{"compound": "W2O5Cl2", "space_group": "#12", "system": "gap: HSE06", "method": "the Bethe-Salpeter equation (on r²SCAN's bands)", "S1 exciton binding energy (BSE) [eV]": 0.784, "splitting between the lowest singlet and the lowest bright exciton [meV]": 422, "total oscillator strength of the lowest bright exciton [per nm³]": 0.43, "E(S1) − E(T1) [meV]": 229.5}
{"compound": "Li2CeBr6", "space_group": "P-31m", "method": "the Bethe-Salpeter equation (on r²SCAN's bands)", "S1 exciton binding energy (BSE) [eV]": 1.166, "splitting between the lowest singlet and the lowest bright exciton [meV]": 225, "total oscillator strength of the lowest bright exciton [per nm³]": 0.20, "E(S1) − E(T1) [meV]": 3.9}
{"compound": "Cs2In2Sb2O7", "space_group": "#164", "system": "gap: G0W0", "method": "the Bethe-Salpeter equation (on r²SCAN's bands)", "S1 exciton binding energy (BSE) [eV]": 1.405, "splitting between the lowest singlet and the lowest bright exciton [meV]": 0.000, "total oscillator strength of the lowest bright exciton [per nm³]": 2.04, "lowest bright exciton oscillator strength for optimally polarised light [per nm³]": 3.1, "E(S1) − E(T1) [meV]": 297.7}
{"compound": "β-magnesium molybdate", "system": "gap: G0W0", "method": "the Bethe-Salpeter equation (on r²SCAN's bands)", "S1 exciton binding energy (BSE) [eV]": 2.290, "energy difference ΔE between the first non-dark singlet state and the lowest singlet state [meV]": 224, "E(S1) − E(T1) [meV]": 522.7}
{"compound": "Hg2BO3", "space_group": "#12", "method": "the Bethe-Salpeter equation (on r²SCAN's bands)", "S1 exciton binding energy (BSE) [eV]": 0.591, "splitting between the lowest singlet and the lowest bright exciton [meV]": 232, "total oscillator strength of the lowest bright exciton [per nm³]": 0.32, "lowest bright exciton oscillator strength for optimally polarised light [per nm³]": 0.9, "E(S1) − E(T1) [meV]": 207.3}
{"compound": "RbN4Br", "space_group": "#123", "method": "the Bethe-Salpeter equation (on r²SCAN's bands)", "S1 exciton binding energy (BSE) [eV]": 1.385, "splitting between the lowest singlet and the lowest bright exciton [meV]": 315, "total oscillator strength of the lowest bright exciton [per nm³]": 1.01, "lowest bright exciton oscillator strength for optimally polarised light [per nm³]": 3.0}
{"compound": "antimonous chloride", "space_group": "#194", "method": "the Bethe-Salpeter equation (on r²SCAN's bands)", "S1 exciton binding energy (BSE) [eV]": 1.091, "splitting between the lowest singlet and the lowest bright exciton [meV]": 444, "total oscillator strength of the lowest bright exciton [per nm³]": 0.24, "lowest bright exciton oscillator strength for optimally polarised light [per nm³]": 0.4, "E(S1) − E(T1) [meV]": 813.0}
{"compound": "KHgSbSe3", "space_group": "P213", "method": "the Bethe-Salpeter equation (on r²SCAN's bands)", "S1 exciton binding energy (BSE) [eV]": 0.232, "splitting between the lowest singlet and the lowest bright exciton [meV]": 0.000, "energy difference ΔE between the first non-dark singlet state and the lowest singlet state [meV]": 0.000, "total oscillator strength of the lowest bright exciton [per nm³]": 0.68, "lowest bright exciton oscillator strength for optimally polarised light [per nm³]": 0.7, "E(S1) − E(T1) [meV]": 102.2}